HfSiC2 (R3m, No. 160), +0.75% uniaxial strain along [0001] by DFT (PBEsol) → E_onset (α = 10 μm⁻¹) 1.646 eV, reflectivity R(λ = 589 nm) 37.21 %, refractive index at a wavelength of 589 nm 3.827, Im(ñ) at 589 nm 1.038, refractive index at a wavelength of 193 nm 2.212, Im(ñ) at 193 nm 2.130
La3CuZrS7 (P6_3, No. 173), -1.2% biaxial strain in the (10-10) plane by HISS → calculated direct gap Eg,dir 3.265 eV, directionally averaged hole effective mass (harmonic mean) 1.104 m_0